Calculated properties

PBEsol run on Y5PdAl4 (P4/mmm) finished: electronic density of states near the Fermi level (within about 0.4 eV) = 0.498 states/eV per atom
r2SCAN run on Ti3Pt2Ga (P4/mmm), Ge_Ga, 1 in 4 finished: electronic density of states near the Fermi level (within about 0.4 eV) = 0.883 states/eV per atom
OFR2 run on Pt2In3 (P-3m1) finished: electronic density of states near the Fermi level (within about 0.4 eV) = 0.239 states/eV per atom
PBEsol run on Bi2O2Te (bismuth oxytelluride) (I4/mmm), Ge_Te, 1 in 5 finished: electronic density of states near the Fermi level (within about 0.4 eV) = 0.087 states/eV per atom